Crystal  Case  Method  Remark  Result
2H-MoSe₂ (P63/mmc) substitutionally doped with nitrogen to 5.0×10²⁰ cm⁻³ (1.56% of the selenium sites)  bulk layered crystal, periodic array of neutral dopants, at the undoped r2SCAN+rVV10 lattice, no spin-orbit coupling  r2SCAN on r2SCAN+rVV10 geometries  not checked against measurements  calculated Eg (undoped host) 0.998 eV
Fd-3m Ge_(1−x)Ga_x with x = 1.85% (8.1×10²⁰ substitutional Ga atoms per cm³)  periodic array of neutral dopants, at the undoped r2SCAN lattice, no spin-orbit coupling, conduction band edge taken at L  LAK on r2SCAN geometries  not checked against measurements  calculated Eg (undoped host) 0.754 eV
N-doped Si₃Ge (P-4m2, 2.08% of Si sites substituted, 7.5×10²⁰ cm⁻³)  ordered alloy, periodic array of neutral dopants, site beside 4 Si, at the undoped r2SCAN lattice, site symmetry m, no spin-orbit coupling  HSE06 on r2SCAN geometries  not checked against measurements  calculated Eg (undoped host) 0.907 eV
P63mc 4H-SiC with 2.78% Al occupancy of the Si sublattice (1.3×10²¹ cm⁻³)  periodic array of neutral dopants, site beside 4 C (hexagonal), at the undoped r2SCAN lattice, site symmetry 3m, no spin-orbit coupling  r²SCAN  not checked against measurements  calculated Eg (undoped host) 2.605 eV
Fd-3m Si_(1−x)Tl_x with x = 1.56% (7.7×10²⁰ substitutional Tl atoms per cm³)  periodic array of neutral dopants, at the undoped r2SCAN lattice, no spin-orbit coupling  LAK on r2SCAN geometries  not checked against measurements  calculated Eg (undoped host) 1.137 eV
4H-SiC (P63mc) with Ga on 2.78% of the C sites (1.3×10²¹ cm⁻³)  periodic array of neutral dopants, site beside 4 Si (hexagonal), at the undoped r2SCAN lattice, site symmetry 3m, no spin-orbit coupling  HSE06 on r2SCAN geometries  not checked against measurements  calculated Eg (undoped host) 3.137 eV
3C-SiC:As (F-43m, 1.56% of Si sites, [As] = 7.6×10²⁰ cm⁻³)  periodic array of neutral dopants, at the undoped r2SCAN lattice, no spin-orbit coupling  r²SCAN  not checked against measurements  calculated Eg (undoped host) 1.720 eV
Si (Fd-3m) with Ge on 3.12% of the Si sites (1.5×10²¹ cm⁻³)  periodic array of neutral dopants, at the undoped r2SCAN lattice, no spin-orbit coupling  LAK on r2SCAN geometries  not checked against measurements  calculated Eg (undoped host) 1.137 eV; calculated energy gap between the highest occupied and lowest unoccupied bands of the doped cell on the k-point mesh 1.124 eV
heavily doped InGaZnO₄ (R3m) in which 1.4×10²¹ tantalum atoms per cm³ replace 11.1% of the indium atoms  crystal with Ga and Zn in separate layers, periodic array of neutral dopants, at the undoped r2SCAN lattice, no spin-orbit coupling  HSE06 on r2SCAN geometries  not checked against measurements  calculated Eg (undoped host) 2.995 eV
Ge (Fd-3m) with Sn on 1.56% of the Ge sites (6.8×10²⁰ cm⁻³)  periodic array of neutral dopants, at the undoped r2SCAN lattice, no spin-orbit coupling, conduction band edge taken at L  HSE06 on r2SCAN geometries  not checked against measurements; the band edge that is followed isn't the host's outermost in this method  calculated Eg (undoped host) 0.734 eV
β-Ga₂O₃ (C2/m) with substitutional Tl_Ga at a concentration of 1.6×10²¹ cm⁻³ (4.17% of Ga sites)  periodic array of neutral dopants, site beside 6 O, at the undoped r2SCAN lattice, site symmetry m, no spin-orbit coupling  LAK on r2SCAN geometries  not checked against measurements  calculated Eg (undoped host) 3.243 eV; calculated energy gap between the highest occupied and lowest unoccupied bands of the doped cell on the k-point mesh 3.070 eV
zinc-blende SiC (3C, F-43m) with 3.7% Bi substitution on the C sublattice (1.8×10²¹ dopants/cm³)  periodic array of neutral dopants, at the undoped r2SCAN lattice, no spin-orbit coupling  LAK on r2SCAN geometries  not checked against measurements  calculated Eg (undoped host) 2.132 eV